Simulation summary

[DFT (r2SCAN)] Sc6Pt2C (P21/c): states at Fermi level with spin-orbit coupling = 0.81 per eV per atom, cohesive energy with spin-orbit coupling = 5.53 eV/atom
[DFT (r2SCAN)] MgCuAu2 (Fm-3m): density = 12.6 g/cm³
[r2SCAN+U+rVV10] Cu2GaCl6 (copper gallium chloride) (C2/m, #12): band centre from the valence band top (filled shells, Cl 3p) = -2.71 eV
[DFT (r2SCAN)] Ba-Au-In compound Ba2AuIn2 (C2/m, #12): states at the Fermi level per eV per atom of its element (Ba 5d) = 0.66, states at the Fermi level per eV per atom of its element (Au 5d) = 0.11, states at the Fermi level per eV per atom of its element (In 5s) = 0.036, states at the Fermi level per eV per atom of its element (In 5p) = 0.97
[r2SCAN+U] CuNiGe2O6 (C2/c, #15): elastic constant (C44) = 73.3 GPa, elastic constant (C55) = 49.7 GPa, elastic constant (C66) = 19.8 GPa, elastic constant (C15) = 37.5 GPa, elastic constant (C25) = 24.5 GPa, elastic constant (C35) = 26.9 GPa
[DFT (r2SCAN)] Ca2MnPd3Ge4 (calcium manganese palladium germanide) (P-4m2, #115): magnetic moment = 0.34 μB/atom
[r2SCAN+rVV10] NaIrCl4 (sodium iridium chloride) (C2/m, #12): electrons per atom (filled shells, Ir 5d) = 7.4, band centre from the valence band top (filled shells, Ir 5d) = -2.37 eV, electrons per atom (filled shells, Cl 3p) = 5.4, band centre from the valence band top (filled shells, Cl 3p) = -3.37 eV
[DFT (r2SCAN)] KEuFe4P4 (potassium europium iron phosphide) (P4/mmm, #123): band centre from the Fermi level (filled shells, Fe 3d) = -2.55 eV, electrons per atom (filled shells, P 3p) = 3.9, band centre from the Fermi level (filled shells, P 3p) = -3.64 eV
[DFT (r2SCAN)] Pt-Zn-Sn compound Pt9ZnSn2 (P4/mmm, #123): resistivity times mean free path along worst axis = 31.6 ×10⁻¹⁶ Ω m²
[DFT (r2SCAN)] ordered Ga0.25Al0.75N (Pmn2_1, #31): electrons per atom (filled shells, N 2p) = 4.5, band centre from the valence band top (filled shells, N 2p) = -2.37 eV
[r2SCAN shifted to the HSE06 gap] LaTcO4Br (C2/m): refractive index at long wavelengths = 2.02, electronic permittivity = 4.07, refractive index at 589 nm = 2.05, birefringence at long wavelengths = 0.179, birefringence at 589 nm = 0.231, onset of direct absorption at 1 per μm = 1.86 eV
[r2SCAN+U] Rb2TlNi3F12 (rubidium thallium nickel fluoride) (R-3m, #166): volume = 15.3 Å³/atom
[DFT (r2SCAN)] Mg-Pd-Au compound MgPd2Au (P4/mmm, #123): mean Bader basin volume (Mg) = 5.5 Å³, mean Bader basin volume (Pd) = 18.6 Å³, mean Bader basin volume (Au) = 20.6 Å³
[r2SCAN+rVV10] Ba4SeS3 (Cmmm): electrons per atom (filled shells, Ba 5p) = 6.0, band centre from the valence band top (filled shells, Ba 5p) = -11.66 eV, electrons per atom (filled shells, Se 4p) = 5.5, band centre from the valence band top (filled shells, Se 4p) = -0.69 eV, electrons per atom (filled shells, S 3p) = 5.5, band centre from the valence band top (filled shells, S 3p) = -0.83 eV
[DFT (r2SCAN)] Ca2Cu4AlSi3 (calcium copper aluminum silicide) (P-4m2, #115): reflectance (450 nm) = 39 %, reflectance (550 nm) = 46 %, reflectance (633 nm) = 53 %, reflectance (650 nm) = 55 %
[hybrid DFT (HSE06)] CuScHfSe4 (copper scandium hafnium selenide) (Imma, #74): calculated least direct gap = 0.58 eV, calculated band gap with spin-orbit coupling = 0.47 eV, calculated least direct gap with spin-orbit coupling = 0.47 eV
[DFT (r2SCAN)] Mn3Pd12In (P4/mmm): electrons per atom (filled shells, Mn 3d) = 5.4, band centre from the Fermi level (filled shells, Mn 3d) = -2.89 eV, electrons per atom (filled shells, Pd 4d) = 9.4, band centre from the Fermi level (filled shells, Pd 4d) = -2.64 eV, electrons per atom (filled shells, In 5s) = 1.1, band centre from the Fermi level (filled shells, In 5s) = -5.98 eV
[DFT (r2SCAN)] Rh-Pd-Al compound RhPd2Al2 (Cmmm, #65): volume = 14.4 Å³/atom
[DFT (r2SCAN)] YPd5Ga (P4/mmm): volume = 16.9 Å³/atom
[DFT (r2SCAN)] niobium monosulfide (Cm, #8): resistivity times mean free path along worst axis = 145 ×10⁻¹⁶ Ω m²
[r2SCAN+rVV10] KTlPb2Br6 (R3): nearest neighbours (Pb–Br) = 3.00 Å, nearest neighbours (K–Br) = 3.25 Å, nearest neighbours (Tl–Br) = 3.30 Å
[DFT (r2SCAN)] Hf-Pt-Cu compound HfPt6Cu (P4/mmm, #123): reflectance (450 nm) = 64 %, reflectance (550 nm) = 61 %, reflectance (633 nm) = 55 %, reflectance (650 nm) = 54 %
[DFT (r2SCAN)] Ag-Au-Ga compound Ag2Au4Ga (C2/m, #12): mean Bader charge (Ag) = 0.20 e, mean Bader charge (Au) = -0.27 e, mean Bader charge (Ga) = 0.69 e
[DFT (r2SCAN)] Sc2HfC2 (R-3m): formation energy = -0.77 eV/atom